Calculated properties

When half-Heusler HfPdSn is calculated with AMSET without the carriers' screening of phonons (r2SCAN's bands fitted to HSE06's, with spin-orbit coupling), the share of polar phonons in the pure crystal's scattering of holes at 600 K is 84 %, the ratio of the best axis's peak power factor with holes at 600 K by AMSET to the worst axis's at that doping is 1.0, the peak power factor with holes at 600 K by AMSET along the best axis is 75.8 μW/(cm K²), the conductivity with 10¹⁹ holes per cm³ at 600 K by AMSET is 79 S/cm and the mobility with 10¹⁹ holes per cm³ at 600 K by AMSET is 49 cm²/(V s). When Sr-åkermanite (Sr2MgSi2O7) (space group P-421m) is calculated with AMSET without the carriers' screening of phonons (r2SCAN's bands fitted to HSE06's, with spin-orbit coupling), the share of polar phonons in the pure crystal's scattering of holes at 600 K is 94 %, the ratio of the best axis's peak power factor with holes at 600 K by AMSET to the worst axis's at that doping is 12.9, the peak power factor with holes at 600 K by AMSET along the best axis is 3.5 μW/(cm K²), the conductivity with 10¹⁹ holes per cm³ at 600 K by AMSET is 0.00 S/cm and the mobility with 10¹⁹ holes per cm³ at 600 K by AMSET is 0.0 cm²/(V s). We ran AMSET without the carriers' screening of phonons (r2SCAN's bands fitted to HSE06's, with spin-orbit coupling) on α-BiTaO$_4$ and found that its share of polar phonons in the pure crystal's scattering of holes at 600 K is 95 %, its ratio of the best axis's peak power factor with holes at 600 K by AMSET to the worst axis's at that doping is 1.4, its peak power factor with holes at 600 K by AMSET along the best axis is 3.9 μW/(cm K²), its conductivity with 10¹⁹ holes per cm³ at 600 K by AMSET is 1 S/cm and its mobility with 10¹⁹ holes per cm³ at 600 K by AMSET is 1 cm²/(V s). When Ga$_4$SnSb$_2$Te (space group I$\bar{4}$2m, no. 121) is calculated with AMSET without the carriers' screening of phonons (r2SCAN's bands fitted to HSE06's, with spin-orbit coupling), the share of polar phonons in the pure crystal's scattering of holes at 600 K is 80 %, the ratio of the best axis's peak power factor with holes at 600 K by AMSET to the worst axis's at that doping is 1.1, the peak power factor with holes at 600 K by AMSET along the best axis is 46.1 μW/(cm K²), the conductivity with 10¹⁹ holes per cm³ at 600 K by AMSET is 267 S/cm and the mobility with 10¹⁹ holes per cm³ at 600 K by AMSET is 167 cm²/(V s).